Simulation summary

amorphous SiO2 with 4.1 OH per nm², band of the symmetric C-H stretch of CH2 bonded to C and N (the higher in wavenumber of 2 such; one mode per cell) at the reacting site before the step (O)2Hf(NEtMe)2* + H2O → (O)2Hf(NEtMe)(OH)* + HNEtMe (earlier: Hf(NEtMe)4 binds at O-H and loses NEtMe as HNEtMe, then the grafted group loses NEtMe as HNEtMe to another O-H), 1.5 nm² cell
functional: rev-vdW-DF2
remark: such values missed their lab check in r2SCAN+rVV10; one small patch, and a learned potential made the glass
harmonic vibrational frequency: 2896 cm⁻¹